Simulation summary

Compound & Case & Method & Remark & Thermodynamically stable charge state with E_F at the 4H-SiC valence band maximum [e] & Stable charge state at the CBM of 4H-SiC [e] \\
\hline
Al on the Si site of a Si dangling bond with back bonds to two C and one N, near the interface of nitrided SiO2 on (11-20) 4H-SiC & Δz = 0.7 Å into 4H-SiC from interface 2 & TASK & one site in one model; shallow levels aren't counted & 0.00 & -1 \\